LAK on r2SCAN geometries predicts that an O atom (bonded to 2 In and 2 Zn; 3.60 Å from the defect) at interstitial H (charge +1; as a hydroxyl; nearest metals Zn at 2.3 Å, Zn at 2.5 Å, In at 2.7 Å, In at 2.7 Å and In at 2.7 Å) in amorphous indium zinc oxide with an atomic In:Zn ratio of 1:2 (remark: such values missed their lab check; a learned potential made the glass) has a C_Q (e²qQ/h) of ¹⁷O of -3.41 MHz.
harmonic transition-state theory on RPBE//rev-vdW-DF2 gives adsorbed SiBr₂N(CH₃)₂ splitting into adsorbed N(CH₃)₂ and SiBr₂ on tetragonal MoSi₂(110) with Mo/Si termination a log10 of the forward rate coefficient in s⁻¹ at 200 °C of -0.8, a log10 of the forward rate coefficient in s⁻¹ at 300 °C of 1.6, a log10 of the forward rate coefficient in s⁻¹ at 400 °C of 3.3 and a log10 of the reverse rate constant in s⁻¹ at 300 °C, per site at unit coverages of 0.4.
HSE06 predicts that Mn at the Ti position in antiferrodistortive strontium titanium trioxide (net magnetization 4 μB (q = -1), 5 μB (q = -2)) (remark: depends on the cell's size; may include a distortion of the host itself; from an extrapolated curve; such values missed their lab check) has a ΔE_rel at q = -2, initial geometry q = -1 of 1.35 eV and a Huang–Rhys factor in charge state -2, starting from the geometry of charge state -1 of 33.
LAK on r2SCAN geometries gives an O atom (bonded to 2 In and 1 Zn; 3.62 Å from the defect) at an O vacancy (charge 0; the missing O was bonded to 2 In and 2 Ga; nearest metals Ga at 1.8 Å, In at 1.9 Å, Ga at 2.4 Å, In at 2.6 Å and Ga at 3.4 Å) in a-InGaZnO₄ at a low density of 5.53 g/cm³ (remark: such values missed their lab check; a learned potential made the glass) a C_Q (e²qQ/h) of ¹⁷O of 4.88 MHz.
rev-vdW-DF2 gives the reaction SiI2CH2CHCH2* → CH2CHCH2* + SiI2* on Ni/Si-terminated NiSi(010) (axes b < a < c) (remark: not checked against measurements) a reaction energy at infinite separation of the adsorbed species of -0.02 eV.
r²SCAN gives an In atom (bonded to 6 O; 3.07 Å from the defect) at an O vacancy with one H 4.4 Å away (charge -1; as H on metal; the missing O was bonded to 2 In and 2 Zn; the metals nearest to the vacant site are In at 1.8 Å, In at 2.0 Å, Zn at 2.2 Å, Zn at 3.2 Å and In at 3.5 Å) in amorphous indium zinc oxide with an atomic In:Zn ratio of 2:1 (remark: such values missed their lab check, which had only other elements; a learned potential made the glass; the structure isn't a minimum in HSE06; it may ionize in a larger cell; metals trap two of the electrons, and in HSE06 such forms are almost never as stable as charge +1) a ¹¹⁵In C_Q of 112 MHz and an asymmetry parameter η of the electric field gradient tensor of 0.20.
DD-r2SCAN predicts that Na at the In position in cubic indium monophosphide (F4̄3m) (net magnetization 1 μB (q = -1), 0 μB (q = -2)) (remark: such values missed their lab check) has an effective phonon energy ħΩ in charge state -1, along the -1/-2 configuration coordinate of 12 meV, a ΔE_rel at q = -2, initial geometry q = -1 of 0.31 eV, a Huang–Rhys factor in charge state -2, starting from the geometry of charge state -1 of 22, an effective phonon energy ħΩ in charge state -2, along the -1/-2 configuration coordinate of 13 meV and a 0 K emission peak width (FWHM) for capture of a CBM electron by the -1 charge state of 0.16 eV.
PBEsol gives Mn migration by the interstitial mechanism in zinc-blende AlAs (F-43m) (path: the lowest for long-range travel, charge +2) (remark: not checked against measurements) a migration barrier Em of 0.86 eV, a volume of migration, defined as +∂Em/∂p of 4.3 Å3, a slope of migration energy vs. tensile biaxial strain in the (001) plane of -19 meV/%, a (∂Em/∂ε)_min over orientations, uniaxial stress along [110], tension positive of -15 meV/% and a maximum strain derivative of the migration barrier over orientations, uniaxial stress along [110] (tensile strain positive) of -4 meV/%.
LDA predicts that rock salt Zn0.67Mg0.33O with Al on 4.17% of the cation sites and compensating vacancies on 2.08% of the cation sites (stress-free, one quasi-random Zn29Mg16Al2O48 cell) (remark: not checked against measurements) has an a of 4.185 Å.
DD-PBE0 on HSE06 geometries gives Pd on Zr's site in monoclinic ZrO2 (P21/c) (charge -3, spin 1/2, about C1 symmetry, nucleus: Zr with 7 O at 2.06 to 2.32 Å, 2.93 Å from the atom with the most spin) (remark: not checked against measurements) a ⁹¹Zr nuclear quadrupole coupling constant (NQCC) of 18.9 MHz.
LAK on r2SCAN geometries gives diamond-structure Ge (Fd-3m) in which Se replaces 0.781% of the atoms (N_Se = 3.4×10²⁰ cm⁻³) (periodic dopants in charge state q = 0, undoped lattice parameters from r2SCAN, w/o SOC, CB edge taken as Ec(L)) (remark: not checked against measurements; its carriers are neither clearly free nor bound) a percentage contribution of selenium to the conduction band minimum (CBM) of 1.0 % and an Ec(minority spin) − Ec(majority spin) of -0.078 eV.
HSE06 on r2SCAN geometries predicts that an O atom (bonded to 2 In and 1 Ga; 3.88 Å from the defect) at an O vacancy (charge 0; the missing O was bonded to 3 Ga; nearest metals Ga at 1.4 Å, Ga at 1.9 Å, Ga at 2.3 Å, In at 3.4 Å and Ga at 3.7 Å) in amorphous In-Ga oxide (In:Ga = 1:1) (remark: such values missed their lab check; a learned potential made the glass) has a C_Q (e²qQ/h) of ¹⁷O of 6.34 MHz.